r2SCAN ΔSCF on r2SCAN+rVV10 geometries gives an N atom (in C6H18N3Zr; bonded to 2 C and Zr, and to Hf of the surface; one of 2 alike) of the adsorbed product of the step Zr(NMe2)4 → Zr(NMe2)3* + NMe2* on bare monoclinic HfO2(-111) (coverage 0.76 per nm²) (remark: its lab check passed, but had no case like this; the product may have lower forms) a binding energy Eb of the nitrogen 1s level with respect to the vacuum level of the surface without adsorbates (calibrated to one measured line) of 403.29 eV.

r2SCAN ΔSCF on r2SCAN+rVV10 geometries predicts that a surface N atom (bonded to H and Si, and to Si of the adsorbate; donating an H bond to N; level with the adsorbate-free surface's top heavy atom) beside the adsorbed product of the step N-SiH2Cl* + N2H4 → N-SiH2(NHNH2)* + HCl (earlier: SiH2Cl2 binds at N-H and loses Cl as HCl) on β-Si3N4(0001) (6.0 NH2/nm², 6.0 NH/nm²) (adsorbed at an areal density of 0.67/nm²) (remark: its lab check passed, but had no case like this; the product may have lower forms) has a binding energy Eb of the nitrogen 1s level with respect to the vacuum level of the surface without adsorbates (calibrated to one measured line) of 401.49 eV, a binding energy offset of the nitrogen 1s photoemission peak from the substrate's own peak of 1.07 eV, an initial-state part of BE(N 1s) − BE(substrate N 1s) of 0.59 eV and a ΔBE_final(N 1s) vs. substrate peak of 0.48 eV.